First-principles data

formula  symmetry  system  method  remark  ordinary Hall coefficient for B ∥ a and ω_cτ ≪ 1 at 295 K (R_H < 0 for electrons) [×10⁻¹⁰ m³/C]  ordinary R_H (B ∥ b, B → 0, 295 K) [×10⁻¹⁰ m³/C]  low-field ordinary Hall coefficient R_H at 295 K for B ∥ c [×10⁻¹⁰ m³/C]  ordinary Hall effect (OHE) coefficient averaged over orientations at 295 K (weak field, negative for electrons) [×10⁻¹⁰ m³/C]
LaCuGe₂  Cmcm, No. 63  r2SCAN structure, axes c < a < b  LAK + Boltzmann transport with a constant relaxation time  the same calculation in r2SCAN missed its lab check on Hall coefficients for a constant mean free path; the mean Hall coefficient's sign depends on the scattering that is assumed; so anisotropic that a polycrystal's value can lie far from the mean  2.61  2.00  -0.216  1.47